{"formula": "fluorinated (-111) surface of monoclinic ZrO2 with 18.0 F atoms per nm²", "case": "reaction Zr* + TMEDA(g) → Zr(TMEDA)* (TMEDA = tetramethylethylenediamine) at a top Zr atom (originally bonded to 6 F; already out on the surface, 6.4 Å from its lattice site), after surface restructuring, in a cell of 1.33 nm²", "xc": "HSE06-D3(BJ)//r²SCAN+rVV10", "remark": "not checked against measurements; the surface has many rebuilt forms, and lower ones may exist; the surface is metastable, as it has a lower form", "ligand uptake energy (negative = exothermic) [eV]": -2.49}
{"formula": "(-111)-oriented HfF4 surface", "case": "reaction HfH2* + F* + H2(g) → HfH3* + HF(g) at a top Hf atom (originally bonded to 6 F), cell area 1.78 nm²", "xc": "RPBE//r²SCAN+rVV10", "remark": "not checked against measurements", "ligand uptake energy (negative = exothermic) [eV]": 1.66}
{"formula": "α-AlF3, (11-20) surface", "case": "reaction Al(py)* + pyridine(g) → Al(py)2* (py = pyridine) at a top Al atom (originally bonded to 5 F), cell area 1.39 nm²", "xc": "HSE06-D3(BJ)//r²SCAN+rVV10", "remark": "not checked against measurements; a state may be metastable", "ligand uptake energy (negative = exothermic) [eV]": -1.48}
{"formula": "bare bixbyite Y2O3(111)", "case": "reaction YCl3* + CO(g) → YCl3(CO)* at a top Y atom (originally bonded to 5 O), 1.94 nm² cell", "xc": "HSE06-D3(BJ)//r²SCAN+rVV10", "remark": "not checked against measurements; a state may be metastable", "ligand uptake energy (negative = exothermic) [eV]": 0.32}
{"formula": "GaF3(01-12) at its fivefold site", "case": "reaction Ga* + F* + SiH4(g) → GaH* + SiH3F(g) at a top Ga atom (originally bonded to 5 F), cell area 2.01 nm²", "xc": "rev-vdW-DF2//r²SCAN+rVV10", "remark": "not checked against measurements; a state may be metastable", "ligand uptake energy (negative = exothermic) [eV]": 0.00}
{"formula": "bare Cu2O(111)", "case": "reaction Cu* + CF3COOH(g) → Cu(CF3COO)* + H* (on O) at a top Cu atom (originally bonded to 1 O), 1.24 nm² cell", "xc": "r²SCAN+rVV10", "remark": "not checked against measurements", "ligand uptake energy (negative = exothermic) [eV]": -1.68}
{"formula": "clean β-Ga2O3(010)", "case": "reaction GaCl3(PEt3)* + PEt3(g) → GaCl3(PEt3)2* at a top Ga atom (originally bonded to 3 O), cell area 1.37 nm²", "xc": "HSE06-D3(BJ)//r²SCAN+rVV10", "remark": "not checked against measurements; a state may be metastable; crowded by its periodic images; the surface is metastable, as it has a lower form", "ligand uptake energy (negative = exothermic) [eV]": -0.61}
{"formula": "SnO2(110) (rutile, fluorinated, F coverage 9.3 nm⁻²)", "case": "reaction Sn(HCOO)2* + F* + HCOOH(g) → Sn(HCOO)3* + HF(g) at a top Sn atom (originally bonded to 5 O and 1 F), cell area 1.29 nm²", "xc": "r²SCAN+rVV10", "remark": "not checked against measurements; a state may be metastable; sensitive to the slab's thickness", "ligand uptake energy (negative = exothermic) [eV]": 0.22}
{"formula": "β-phase ZrF4(100) with a single added ZrF4 unit", "case": "reaction Zr* + PEt3(g) → Zr(PEt3)* at the added Zr atom (originally bonded to 6 F), cell area 1.54 nm²", "xc": "r²SCAN+rVV10", "remark": "not checked against measurements; a state may be metastable", "ligand uptake energy (negative = exothermic) [eV]": -1.60}
{"formula": "YF3(010) + 1 YF3 unit", "case": "reaction Y* + F* + Hhfac(g) → Y(hfac)* + HF(g) at the added Y atom (originally bonded to 6 F), cell area 1.66 nm²", "xc": "r²SCAN+rVV10", "remark": "not checked against measurements", "ligand uptake energy (negative = exothermic) [eV]": -0.57}
{"formula": "(10-10)-oriented LaCl3 surface", "case": "reaction La* + Cl* + HBr(g) → LaBr* + HCl(g) at a top La atom (originally bonded to 8 Cl), cell area 1.96 nm²", "xc": "rev-vdW-DF2//r²SCAN+rVV10", "remark": "not checked against measurements", "ligand uptake energy (negative = exothermic) [eV]": -0.07}
{"formula": "NiF2(110)", "case": "reaction Ni(NMe2)* + F* + HNMe2(g) → Ni(NMe2)2* + HF(g) at a top Ni atom (originally bonded to 5 F), 1.20 nm² cell", "xc": "rev-vdW-DF2//r²SCAN+rVV10", "remark": "not checked against measurements; its electronic state is in doubt", "ligand uptake energy (negative = exothermic) [eV]": 0.94}